1. SrRh2P2 [#154], neutral interstitial Rh, 30-atom cell: optB88-vdW computed occupied-unoccupied gap 0.000 eV
2. MgCrF6 [R-3], Fe substituting for Cr, 1 in 4: LDA+U computed occupied-unoccupied gap 0.000 eV
3. Pb4Se3Te [P4/mmm], Bi substituting for Te, 1 in 4: optB88-vdW computed occupied-unoccupied gap 0.000 eV
4. Sc2ZnVO6 [#1]: hybrid DFT (HSE06) computed occupied-unoccupied gap 2.856 eV, largest local spin magnetic moment μ_spin 0.803 μ_B
5. ReOCl4 [#79], N substitutional on O, 1 in 5: TASK computed occupied-unoccupied gap 0.176 eV
6. cadmium diarsenide [#98], Pb substitutional on As, 1 in 16: DFT (LDA) computed occupied-unoccupied gap 0.000 eV
7. Ga4BAs3Sb2 [#160], neutral missing As atom (site 1 of 3), 40-atom cell: r2SCAN+D3(BJ) (remark: doubtful: the moment doesn't fit the electron count, so bands are partly filled on this k-mesh) computed occupied-unoccupied gap 0.000 eV
8. ordered MoS0.5Te1.5 [#156], As substitutional on S (site 2 of 2), 1 in 6: r2SCAN+rVV10 computed occupied-unoccupied gap 0.000 eV
9. chalcopyrite CdSnP2 [I-42d], Er substituting for Sn, 1 in 8: hybrid DFT (HSE06) computed occupied-unoccupied gap 0.000 eV
10. YScInN3 [#10], neutral missing Y atom, 24-atom cell: hybrid DFT (HSE06) computed occupied-unoccupied gap 0.000 eV
11. SrI2-type europium(II) iodide, neutral missing I atom (3-fold site), 24-atom cell: HISS computed occupied-unoccupied gap 0.819 eV, total magnetization of the cell 57 μ_B, largest local spin magnetic moment μ_spin 7.047 μ_B
12. niobium pentaiodide [#14], Se substitutional on I (site 2 of 5), 1 in 20: DFT (LDA) computed occupied-unoccupied gap 0.000 eV
13. open-framework silicon (Si24), substitutional S (site 1 of 3), 1 in 60: DFT (LDA) computed occupied-unoccupied gap 0.000 eV
14. chalcostibite CuSbS2 [Pnma], C substituting for S (3-fold site), 12.5% C: AM05 computed occupied-unoccupied gap 0.000 eV
15. vesignieite BaH2Cu3V2O10 [#12], neutral vanadium-on-Cu antisite defect (2-fold site), 36-atom cell: hybrid DFT (HSE06) (remark: not the ground state) computed occupied-unoccupied gap 0.000 eV, total magnetization of the cell 6 μ_B
16. Cs4AsI [#166]: DFT (r2SCAN) computed occupied-unoccupied gap 0.131 eV